Within GGA-PBEsol, a Cu_Li center in perovskite EuLiH3 (1 in 7) is found to have a density of states within about 0.4 eV of the Fermi level of 1.047 states/eV per atom, a spin polarisation near the Fermi level of 99.66 %, a net spin moment of the cell of 49 μB and a largest spin moment on one atom of 6.742 μB.
A V_Ga (q = 0) center (site 1 of 4) in triclinic Ga4In3Sb7 in P1, triclinic (28-atom cell, from the pure elements) was studied in BEEF-vdW (remark: doubtful: it includes the strain energy of another functional's geometry), where its formation energy equals 1.45 eV.
Within HSE, Sn substituting for Si (site 3 of 4) in GeSi3 in P-4m2 (1 in 24) is found to have a calculated widest gap near the Fermi level of 1.034 eV and a calculated gap between filled and empty levels of 1.034 eV.
A (010) slab of monoclinic CuLaSrTe3 in P21/m, monoclinic (4.4 Å film) was studied in HSE, where its calculated smallest direct gap equals 2.853 eV.
orthorhombic Pt2MoSi3 in Pmc21, orthorhombic was studied in vdW-DF-cx, where its density of states within about 0.4 eV of the Fermi level equals 0.215 states/eV per atom.
Within BLYP, a (110) slab of tetragonal PbSrSe2 in P4/mmm, tetragonal (9.2 Å film) (remark: doubtful: it includes the strain energy of another functional's geometry) is found to have a surface energy of 0.16 J/m2.
tetragonal Pd2La2Ge in P4/mbm, tetragonal was studied in GGA-PBEsol, where its volume equals 22.6 Å³/atom.
A Ti_Sn (q = 0) center (site 1 of 2) in triclinic PtSn2TiSe8 in P1, triclinic (24-atom cell) was studied in rVV10, where its density of states within about 0.4 eV of the Fermi level equals 0.354 states/eV per atom.
Within MACE-MPA-0 (machine-learned potential), tetragonal Al4Ru5W in P4/mmm, tetragonal is found to have an elastic constant C44 of 126.0 GPa, a Poisson's ratio (Hill average) of 0.272, a longitudinal speed of sound in a polycrystal of 6.286 km/s, a transverse speed of sound in a polycrystal of 3.517 km/s and an elastic Debye temperature of 484.9 K.
A (010) slab of orthorhombic Rh3MnSc2 in Cmmm, orthorhombic (6.6 Å film) was studied in r²SCAN (remark: doubtful: it includes the strain energy of another functional's geometry), where its surface energy equals 1.90 J/m2.
Sb substituting for Te in a sheet of WTe2 (1 in 24) was studied in HLE17 (remark: doubtful), where its work function equals 5.96 eV.
Within GGA-PBEsol, W substituting for Al in Ti2AlC MAX phase in P63/mmc (1 in 8) is found to have a substitution energy of 2.56 eV.
A (100) slab of tetragonal GaIn4As4Sb in I-4m2, tetragonal (4.3 Å film) was studied in LDA, where its calculated band gap equals 0.74 eV.
The (101) surface of BaAlGeF in P4/nmm (7.7 Å film) was studied in GGA-PBEsol, where its work function equals 2.28 eV.
Within LDA, Zn substituting for Al (8-fold site) in RuRh2Al3 in P4/mmm (1 in 12) is found to have a density of states within about 0.4 eV of the Fermi level of 0.360 states/eV per atom.
Within HSE, a F_i (q = 0) center in rhombohedral CrSb3S8 in R-3m, rhombohedral (24-atom cell) is found to have a density of states within about 0.4 eV of the Fermi level of 0.201 states/eV per atom, a spin polarisation near the Fermi level of -16.43 %, a net spin moment of the cell of 3.59 μB and a largest spin moment on one atom of 2.703 μB.